* tetragonal NiLaBN in P4/nmm: DFT (LDA) density of states within about 0.2 eV of the Fermi level 0.390 states/eV per atom
* zinc-blende gadolinium(II) oxide (110), 7.6 Å thick film: DFT-PBE (remark: not the ground state) electron affinity 2.65 eV
* rhombohedral AlLaSc2O6 in R3, tin incorporated on the aluminum sublattice, sublattice concentration 1/4: DFT-PBE substitution energy 4.34 eV
* Ni2P2Se5S, ultrathin sheet: DFT-PBE (remark: not the ground state; doubtful) work function 5.00 eV
* trigonal AlInPAs in P3m1, sulfur incorporated on the phosphorus sublattice, sublattice concentration 1/9: DFT-PBE substitution energy 0.36 eV
* zinc-blende cadmium(II) telluride: DFT-PBE lattice constant a 6.596 Å, density 5.556 g/cm³, mean distance to the nearest neighbour 2.856 Å, shortest distance between two atoms 2.856 Å; vs observed: a = 6.477 Å (sphalerite, 298 K), density = 5.9 g/cm³ (298 K)
* cubic Al2IrMg in Fm-3m, neutral iridium vacancy, 32-atom cell, chemical potentials of the pure elements: r²SCAN+rVV10 (remark: doubtful: it includes the strain energy of another functional's geometry) formation energy 1.16 eV
* As2Se2S, sheet: HSEsol ionization energy 6.23 eV
* antimony oxysulfide (Sb2OS2), ultrathin sheet: DFT-r2SCAN ionization energy 5.60 eV
* HfO2 in Pca21, (100) surface, 7.8 Å film: DFT-PBE (remark: doubtful: it includes the strain energy of another functional's geometry) surface energy 1.33 J/m²
* cubic Ag2Na in Fd-3m, neutral hydrogen interstitial, simulation box of 24 atoms: DFT-r2SCAN largest shift of a host atom 0.088 Å
* trigonal PtCrTe2 (11-20) in P-3m1, 8.4 Å thick film: DFT-PBE theoretical band gap 0.00 eV